DFT results

Calculations on Ti3TaC2As2 (space group P3m1) with DFT (r2SCAN) yield an ε_1 at 633 nm of 3.4 and an absorptive part ε_2 of the complex permittivity for 633 nm light of 17.

Calculations on LaZnGa2 (space group Cmcm) with DFT (r2SCAN) yield an ε_1 at 633 nm of -2.1 and an absorptive part ε_2 of the complex permittivity for 633 nm light of 30.

Calculations on Hf3Ni2RhAl3 (space group P-62m) with DFT (r2SCAN) yield an ε_1 at 633 nm of 12 and an absorptive part ε_2 of the complex permittivity for 633 nm light of 29.

With DFT (r2SCAN), we obtain for Nb3WMo4 (space group P4/mmm) an ε_1 at 633 nm of -3.1 and an absorptive part ε_2 of the complex permittivity for 633 nm light of 21.

Calculations on MoMnRuAl (space group F-43m) with DFT (r2SCAN) yield an ε_1 at 633 nm of 3.7 and an absorptive part ε_2 of the complex permittivity for 633 nm light of 29.

Calculations on HfCoBC (space group P4/nmm) with DFT (r2SCAN) yield an ε_1 at 633 nm of -1.0 and an absorptive part ε_2 of the complex permittivity for 633 nm light of 22.

With DFT (r2SCAN), we obtain for PdPtAl (space group Pnma) an ε_1 at 633 nm of -4.2 and an absorptive part ε_2 of the complex permittivity for 633 nm light of 21.

With DFT (r2SCAN), we obtain for V2AlC (space group R-3m) an ε_1 at 633 nm of 4.6 and an absorptive part ε_2 of the complex permittivity for 633 nm light of 18.

With DFT (r2SCAN), we obtain for TiMnCoPt (space group F-43m) an ε_1 at 633 nm of 19 and an absorptive part ε_2 of the complex permittivity for 633 nm light of 30.

Calculations on RuPdGa2 (space group Fm-3m) with DFT (r2SCAN) yield an ε_1 at 633 nm of 3.4 and an absorptive part ε_2 of the complex permittivity for 633 nm light of 14.

Calculations on Ir3PdGe4 (space group Pm) with DFT (r2SCAN) yield an ε_1 at 633 nm of 9.5 and an absorptive part ε_2 of the complex permittivity for 633 nm light of 16.

With DFT (r2SCAN), we obtain for CaIrSi2 (space group Cmcm) an ε_1 at 633 nm of -3.3 and an absorptive part ε_2 of the complex permittivity for 633 nm light of 9.9.

Calculations on HfTiMoAu (space group P4mm) with DFT (r2SCAN) yield an ε_1 at 633 nm of 8.5 and an absorptive part ε_2 of the complex permittivity for 633 nm light of 22.

Calculations on Hf4MoC3N2 (space group R-3m) with DFT (r2SCAN) yield an ε_1 at 633 nm of -6.8 and an absorptive part ε_2 of the complex permittivity for 633 nm light of 10.

With DFT (r2SCAN), we obtain for Y4GeS3 (space group R-3m) an ε_1 at 633 nm of -0.85 and an absorptive part ε_2 of the complex permittivity for 633 nm light of 6.7.

With DFT (r2SCAN), we obtain for MoIr2Si3 (space group Pmc21) an ε_1 at 633 nm of 3.9 and an absorptive part ε_2 of the complex permittivity for 633 nm light of 14.